[rev-vdW-DF2] I2 adsorbed on Al-terminated γ-TiAl(110) (remark: this method missed its lab check): adsorption energy (negative if bound) = -1.29 eV, formation energy (against HI(g) and H2(g)) = -1.27 eV